Calculated properties

crystal; symmetry; system; functional; remark; result
m-HfO2 (-101) slab in vacuum (P21/c, 8 cation layers); -; with 2 H2O taken up on each face per 35 Å² cell; PBEsol on r2SCAN+rVV10 geometries; "not checked against measurements; sensitive to the arrangement of H"; abs. face-to-face vacuum-level offset 0.00 eV
one titanium atom incorporated on the iridium sublattice of IrAl at 2.3 Å below the Al/Ir-terminated (110) face; -; -; rev-vdW-DF2; -; "Ti height above the topmost atoms of the clean surface -1.88 Å; off-center displacement of Ti 0.46 Å; nearest Ti–Ir separation 2.51 Å; nearest Ti–Al separation 2.74 Å; QTAIM charge of Ti 1.21 e; max. host atom displacement 0.40 Å"
Si (Fd-3m) with Sb on 0.781% of the Si sites (3.9×10²⁰ cm⁻³); -; periodic array of neutral dopants, at the undoped r2SCAN lattice, site symmetry -43m; DFT-r2SCAN; not checked against measurements; "average Sb nearest-neighbor distance 2.560 Å; off-centre displacement of antimony 0.00 Å; average bond length of the replaced host atom before doping 2.357 Å"
diamond cubic Si; Fd-3m; Sn on Si's site next to interstitial Fe, charge +1, spin 3/2, about C2v symmetry, nucleus: Sn with 4 Si at 2.53 to 2.61 Å and 1 Fe at 2.76 Å, part of the defect, 2.76 Å from the atom with the most spin; DFT-HSE06; the isotropic part lacks core polarization; "isotropic ¹¹⁹Sn hyperfine coupling constant A_iso -36.2 MHz; axial component b of the tin-119 hyperfine tensor (A∥ = A_iso + 2b) -23.7 MHz"
Σ11 (113)[1-10] symmetric tilt grain boundary of CaF2-structured CoSi2 with substitutional Sn on Si sites; -; 2.13 solute atoms per nm²; r2SCAN + Landauer transport; "this method missed its lab check on pure metals' clean boundaries; may not be converged"; "ΔRA relative to the clean boundary 0.030 fΩ m²; RA product 2.02 fΩ m²; 1 − T̄ (T̄ = mean electron transmission probability) 61.8 %; ballistic Landauer conductance per unit area 0.3065 ×10¹⁵ S/m²"
the reaction SiCl2CH2CHCH2* → SiClCH2CHCH2* + Cl* on Co/Si-terminated CoSi(100); -; -; harmonic transition-state theory on optB88-vdW//rev-vdW-DF2; the same calculation in rev-vdW-DF2 missed its lab check on barriers; "log10 of the forward rate constant in s⁻¹ at 200 °C 8.0; log10 of the forward rate constant in s⁻¹ at 300 °C 8.8; log10 of the forward rate constant in s⁻¹ at 400 °C 9.3; log10 of the backward rate constant in site⁻¹ s⁻¹ at 300 °C and unit coverages 10.2"
amorphous In-Ga-O with In:Ga = 3:1; -; "In atom (bonded to 6 O; 4.00 Å from the defect) at an O vacancy holding one H (charge -1; as H on metal; the missing O was bonded to 2 In and 1 Ga; nearest metals In at 2.0 Å, In at 2.0 Å, In at 3.4 Å, In at 3.4 Å and In at 3.5 Å)"; LAK on r2SCAN geometries; "such values missed their lab check, which had only other elements; a learned potential made the glass; metals trap two of the electrons, and in HSE06 such forms are almost never as stable as charge +1"; ¹¹⁵In nuclear quadrupole coupling constant (C_Q) 198 MHz
gas-phase dissociation AlHMeCl⁻ → AlHCl⁻ + CH3; -; -; ωB97M-V//ωB97X-D3(BJ); not checked against measurements; D(0 K) 2.29 eV
gas-phase fragmentation of WOF2⁺ to F⁺ and neutral WOF; -; -; ωB97M-V//ωB97X-D3(BJ); not checked against measurements; D(0 K) 14.31 eV
AlN(0001), with NH2 on three in four of the top Al atoms and NH3 on the rest; -; reaction Mo(CO)6 → Mo(CO)5* + CO, 1.00 nm² cell, gas at 10 Pa; transition-state theory on r2SCAN+rVV10; "this method missed its lab check on sticking probabilities; the polar slab has an unscreened field"; "Arrhenius activation energy referenced to the adsorbed state at 250 °C 1.40 eV; log10 of the prefactor of the reaction from the adsorbed state in s⁻¹ at 250 °C 13.1; lg(k/s⁻¹) for the reaction starting from the adsorbed state, 250 °C -0.3; log10(k_−1/s⁻¹) for the reverse step at 250 °C 4.0; log10 γ (γ = reaction probability per collision) at 250 °C -13.6"
amorphous InGaZnO_x (In/Ga/Zn molar ratio 5/1/3); -; "O atom (bonded to 2 In and 2 Zn; to 3 In and 2 Zn without the defect; 2.70 Å from the defect) at an O vacancy holding two H (charge 0; as two H on metals; the missing O was bonded to 3 In and 1 Zn; nearest metals In at 2.0 Å, In at 2.5 Å, Zn at 2.5 Å, In at 2.7 Å and In at 2.8 Å)"; HSE06 on r2SCAN geometries; "such values missed their lab check; a learned potential made the glass; includes a lasting rearrangement of the glass; the sign means little, as η is near 1"; oxygen-17 quadrupolar coupling C_Q 2.68 MHz
bare molybdenum(110); -; reaction MoOF4 → MoF4* + O*, 1.12 nm² cell; rev-vdW-DF2//r2SCAN+rVV10; "not checked against measurements; a structure isn't fully relaxed"; ΔE, separated reactants → adsorbed products -4.33 eV
OH-terminated amorphous Ta2O5 (4.7 OH nm⁻²); -; "reaction O-H* + HfCl4 → O-HfCl3* + HCl at a full inhibitor layer of acetylacetone (enol) (bound by Hacac + OH* → C5H7O2* + H2O; 3.1 per nm²), less one molecule per cell,, 1.27 nm² cell, gas at 10 Pa"; transition-state theory on optB88-vdW//r2SCAN+rVV10; "not checked against measurements; one patch of a glass that a learned potential made; the slab has a lower form; with estimated vibrations"; "Arrhenius activation energy of the gaseous product's desorption step, 250 °C 0.35 eV; common logarithm of k_des in s⁻¹ for the volatile product at 250 °C 12.0"
free pair of neutral vanadium and iron atoms; -; lowest electronic state found, relative to the separate atoms; scalar-relativistic ωB97M-V; not checked against measurements; "interatomic potential energy U(r) at r = 1.1 Å 27.52 eV; interatomic potential energy U(r) at r = 1.2 Å 14.18 eV; interatomic potential energy U(r) at r = 1.3 Å 6.783 eV; interatomic potential energy U(r) at r = 1.4 Å 3.072 eV; interatomic potential energy U(r) at r = 1.5 Å 1.394 eV; interatomic potential energy U(r) at r = 1.6 Å 0.488 eV"
Ru at the coincidence interface of Ir(111) with Ti-terminated TiN(111); -; one solute atom per 1.02 nm², matched at 16:13 surface cells, rotated by 13.9°, TiN strained by 0.8% and 0.8%; DFT-r2SCAN; "not checked against measurements; an idealized interface, with no sites tried inside the TiN; the conductor would break within itself first"; surface segregation energy E_seg^surf relative to substitution in bulk Ir, solute on the Ir fracture surface (negative if bound) -0.09 eV
α-cristobalite SiO2(101) surface with 4.9 single silanol groups per nm²; -; "surface O atom (bonded to Si, and to In of the adsorbate; 0.3 Å below the adsorbate-free surface's top heavy atom) beside the adsorbed product of the step O-InMe2* + O3 → O-InMe(OOOMe)* (earlier: InMe3 binds at O-H and loses Me as CH4), coverage 0.61 per nm²"; HSE06 ΔSCF on r2SCAN+rVV10 geometries; "its lab check passed, but had no case like this; the product may have lower forms"; "O 1s XPS binding energy referred to the vacuum level of the surface before adsorption and calibrated to a single measured peak 536.24 eV; O 1s CLS relative to the substrate component -1.71 eV"